DFT results

With PBEsol ΔSCF on r²SCAN+rVV10 geometries, we obtain for a C atom (in C6H17HfN2S; bonded to 2 H, N and C; one of 2 alike) of the adsorbed product of the step O-Hf(NEtMe)3* + H2S → O-Hf(NEtMe)2(SH)* + HNEtMe (earlier: Hf(NEtMe)4 binds at O-H and loses NEtMe as HNEtMe) on SiO2(101) (α-cristobalite, single SiOH: 4.9 nm⁻²) (at a coverage of 0.61/nm²) (remark: not checked against measurements; the product may have lower forms) a shift in C 1s core binding energy relative to carbon attached to 2 H, N and another C in Hf(NMeEt)4 gas of -0.27 eV. With r²SCAN ΔSCF, we obtain for C on Si's site next to Sc on Si's site in 4H-SiC (P63mc) (4H polytype, charge -1, on the Si site with 4 C at 1.88 to 1.89 Å, atom: C with 3 Si at 1.82 to 1.83 Å and 1 Sc at 2.12 Å, 2.1 Å from the defect) (remark: such values missed their lab check) a C 1s binding energy shift with respect to the corresponding site in the pristine bulk of -1.42 eV, a C 1s core-level shift with respect to the site-averaged pristine bulk value of -1.45 eV, a C 1s BE shift due to initial-state effects, relative to the same lattice site in the pristine bulk of -1.37 eV and a final-state relaxation contribution to the C 1s BE shift from the perfect-lattice value at the same site of -0.05 eV. Calculations on a C atom (bonded to 3 H and N; C-N 1.47 Å; one of 5 alike) of intact adsorbed Al(NMe2)3 on bare (111)-oriented iridium surface (at a coverage of 0.98/nm²) with r²SCAN ΔSCF on r²SCAN+rVV10 geometries (remark: not checked against measurements) yield a core-level C 1s binding-energy shift (relative to C bonded to 3 H and N in gaseous Al(NMe2)3, after adding the adsorbate-free surface's work function) of -0.55 eV, an initial-state part of the C 1s shift (relative to C bonded to 3 H and N in gaseous Al(NMe2)3, after adding the adsorbate-free surface's work function) of 1.72 eV and a final-state (screening) part of the C 1s shift (relative to C bonded to 3 H and N in gaseous Al(NMe2)3, after adding the adsorbate-free surface's work function) of -2.27 eV. With PBEsol ΔSCF on r²SCAN+rVV10 geometries, we obtain for a C atom (bonded to H and 2 C, and to Ga of the surface) of intact adsorbed acetylacetone (enol) on β-Ga2O3 (010) surface without adsorbates (at a coverage of 0.73/nm²) (remark: not checked against measurements; the surface is metastable, as it has a lower form; at best metastable, as a reacted form is lower; a bond of the surface opens) a shift in carbon 1s binding energy from that of carbon bonded to hydrogen and 2 carbon atoms in acetylacetone vapour of -0.14 eV.